First-principles data

B at the Σ13 (431)[-111] symmetric tilt grain boundary in bcc Mo, interstitial, 3.95 solute atoms per nm²
functional: PBEsol + Landauer transport
remark: the same calculation in r2SCAN missed its lab check on pure metals' clean boundaries; the solute changed the boundary's structure; may not be converged
change in specific resistance relative to the clean grain boundary: -0.021 fΩ m²
RA product: 0.750 fΩ m²
average reflection probability R: 47.9 %
Landauer–Büttiker conductance per unit area: 0.6384 ×10¹⁵ S/m²

S-doped asymmetric (10 -6 -4 1)/(8 -6 -2 -9) grain boundary (70°) in hcp Ru, lowest arrangement found, 1.99 solute atoms per nm²
functional: LAK + Landauer transport
remark: the same calculation in r2SCAN missed its lab check on pure metals' clean boundaries; the solute changed the boundary's structure
change in specific resistance relative to the clean grain boundary: 0.033 fΩ m²
RA product: 0.798 fΩ m²
mean electron reflectivity seen from the (10 -6 -4 1) grain: 52.9 %
mean electron reflectivity seen from the (8 -6 -2 -9) grain: 58.6 %
Landauer–Büttiker conductance per unit area: 0.6990 ×10¹⁵ S/m²

Cl at the Σ17 (410)[001] symmetric tilt grain boundary in fcc Cu, substituting for Cu, 1.26 solute atoms per nm²
functional: PBEsol + Landauer transport
remark: the same calculation in r2SCAN missed its lab check on pure metals' clean boundaries; may not be converged
change in specific resistance relative to the clean grain boundary: 0.172 fΩ m²
RA product: 0.300 fΩ m²
average reflection probability R: 25.5 %
Landauer–Büttiker conductance per unit area: 0.8488 ×10¹⁵ S/m²